[PBEsol] H₂O₃PRbTe [#8]: conduction-band effective mass = 0.60 mₑ